{"compound": "monoclinic VNi", "space_group": "P2_1/m, #11", "system": "under uniaxial strain of -0.8% in the [010] direction", "method": "r2SCAN", "calculated bandgap energy [eV]": 0.00}
{"compound": "CoSnF6", "space_group": "R-3", "method": "QSGW", "calculated bandgap energy [eV]": 7.39}